formula	system	theory	remark	O 1s BE shift (initial state only) vs. mean O BE of the defect-free film [eV]	initial-state O 1s core-level shift (CLS) from the same atom's binding energy in the pristine structure [eV]
amorphous In-Zn mixed oxide with a molar In-to-Zn ratio of 2:1	O atom (bonded to 2 In and 2 Zn; 2.64 Å from the defect) at an O vacancy holding one H (charge +1; as H on metal; the missing O was bonded to 3 In; nearest metals In at 2.0 Å, In at 2.3 Å, In at 2.4 Å, In at 3.1 Å and In at 3.2 Å)	DFT-r2SCAN	not checked against measurements; a learned potential made the glass; the structure isn't a minimum in HSE06; without the cell's charged background, about 0.2 eV higher per unit of positive charge; with the core hole its sign may differ	0.06	0.20
amorphous In2O3	O atom (bonded to 3 In; 2.67 Å from the defect) at interstitial H (charge -1; as H on metal; nearest metals In at 1.9 Å, In at 2.1 Å, In at 2.9 Å, In at 3.3 Å and In at 3.4 Å)	DFT-r2SCAN	not checked against measurements; a learned potential made the glass; usually not the lowest form at this charge; without the cell's charged background, about 0.2 eV higher per unit of positive charge; with the core hole its sign may differ	-0.13	0.10